First-principles data

## Cl at the Ir(111)/α-quartz SiO₂(0001) coincidence interface with O-terminated SiO₂, areal solute density 1/0.83 nm⁻², commensurate 13:4 surface cells, θ = 13.9°, ε(SiO₂) = -0.4%, -0.4%
RPBE results
remark: the same calculation in r2SCAN missed its lab check; an idealized interface, with no sites tried inside the SiO2; the partner has distorted; the fracture surfaces are metastable; the bare oxygen-rich face may have a lower form
solute-induced change in the work of separation per solute atom in the Rice-Wang model, solute on the Ir side after fracture (negative = embrittling): -1.97 eV

## B in place of Si at the WSi₂(110) (tetragonal) / TiN(111) (Ti-terminated) coincidence interface, areal solute density 1/0.71 nm⁻², commensurate 4:9 surface cells, θ = 0.2°, ε(TiN) = 1.2%, 0.4%
DFT (PBEsol) results
remark: the same calculation in r2SCAN missed its lab check; an idealized interface, with no sites tried inside the TiN; the conductor would break within itself first
effect of solute on work of separation, per solute atom, Rice-Wang (positive = cohesion-enhancing, negative = embrittling), WSi₂-side fracture surface carrying the solute: 0.83 eV

## Co segregant at the Σ3 (111)[11̄0] STGB in bcc W, one segregated atom for every 0.70 nm² of boundary
DFT (PBEsol) results
remark: only its sign in r2SCAN was checked against measurements
change in ideal work of separation per segregant atom, Rice-Wang thermodynamic model, segregant at its most favourable site on either fracture surface (negative if embrittling): 0.57 eV

## P_Si at the coherent C54-TiSi₂(001)/O-terminated SiO₂(0001) (α-quartz) interface, one solute atom per 0.59 nm², matched at 1:1 surface cells, rotated by 0.1°, SiO₂ strained by -2.9% and -3.4%, with a the shortest axis and c the longest
DFT (r2SCAN) results
remark: this method missed its lab check; an idealized interface, with no sites tried inside the SiO2; the host has moments that may be an artifact; the conductor would break within itself first; the fracture surfaces are metastable; the bare oxygen-rich face may have a lower form
effect of solute on work of separation, per solute atom, Rice-Wang (positive = cohesion-enhancing, negative = embrittling), TiSi₂-side fracture surface carrying the solute: -0.32 eV
segregation-induced change in W_sep per unit area (solute staying on the TiSi₂ fracture surface): -0.09 J/m^2

## C segregated at the Σ9 (221)[11̄0] symmetric tilt grain boundary in bcc Mo, one segregated atom for every 0.89 nm² of boundary
RPBE results
remark: only its sign in r2SCAN was checked against measurements
change in ideal work of separation per segregant atom, Rice-Wang thermodynamic model, segregant at its most favourable site on either fracture surface (negative if embrittling): 0.50 eV

## interfacial Ru at coincident Cu(111)/w-AlN(0001̄) (N-terminated), areal solute density 1/0.72 nm⁻², commensurate 13:9 surface cells, θ = 13.9°, ε(AlN) = -2.2%, -2.2%
RPBE results
remark: the same calculation in r2SCAN missed its lab check; an idealized interface, with no sites tried inside the AlN; the fracture surfaces are metastable; a lower, rearranged form isn't counted; the conductor would break within itself first; includes a transfer of charge that parted faces wouldn't have
effect of solute on work of separation, per solute atom, Rice-Wang (positive = cohesion-enhancing, negative = embrittling), AlN-side fracture surface carrying the solute: -0.52 eV

## Ni-for-Al substitution at the (101)[010] symmetric tilt grain boundary in the θ phase CuAl₂, one segregated atom for every 0.92 nm² of boundary
DFT (PBEsol) results
remark: not checked against measurements; a lower structure of the clean boundary exists
change in ideal work of separation per segregant atom, Rice-Wang thermodynamic model, segregant at its most favourable site on either fracture surface (negative if embrittling): 0.70 eV

## Cu atom at the Mo/Ta coincidence interface with Mo(110) ∥ bcc Ta(110), A = 0.63 nm² per solute, coincidence lattice of 9:8 surface meshes, azimuthal rotation 19.5°, Ta strained by 1.1% and 1.1%
RPBE results
remark: the same calculation in r2SCAN missed its lab check; an idealized interface, with no sites tried inside the Ta; an atom of the conductor has entered the other material
solute-induced change in the work of separation per solute atom in the Rice-Wang model, solute on the Mo side after fracture (negative = embrittling): -1.10 eV

## Pb at the Σ7 (321)[-111] symmetric tilt grain boundary in fcc Al, one solute atom per 1.19 nm²
DFT (PBEsol) results
remark: only its sign in r2SCAN was checked against measurements
change in ideal work of separation per segregant atom, Rice-Wang thermodynamic model, segregant at its most favourable site on either fracture surface (negative if embrittling): -0.98 eV

## B substitution for Si at the Σ11 (113)[11̄0] symmetric tilt GB in fluorite CoSi₂, one segregated atom for every 0.94 nm² of boundary
DFT (PBEsol) results
remark: not checked against measurements; the fracture surfaces are metastable
change in ideal work of separation per segregant atom, Rice-Wang thermodynamic model, segregant at its most favourable site on either fracture surface (negative if embrittling): 0.04 eV

## IrAl (CsCl prototype), Σ3 (112)[11̄0] symmetric tilt grain boundary, Mn on Ir site, one segregated atom for every 0.88 nm² of boundary
RPBE results
remark: not checked against measurements
change in ideal work of separation per segregant atom, Rice-Wang thermodynamic model, segregant at its most favourable site on either fracture surface (negative if embrittling): -0.99 eV

## tellurium at the Σ9 (221)[11̄0] symmetric tilt grain boundary in fcc copper, one segregated atom for every 0.77 nm² of boundary
RPBE results
remark: only its sign in r2SCAN was checked against measurements
Rice-Wang change in work of separation per solute atom, solute left in its as-cleaved position (negative if embrittling): -2.09 eV